Computed values

| Crystal | System | Theory | Remark | Mean density of states in a window of roughly ±0.2 eV centred on E_F [states/eV per atom] |
|---|---|---|---|---|
| CuSnO2 | isolated sheet, ε_biax = -1.5% in plane | PW91 | doubtful | 0.224 |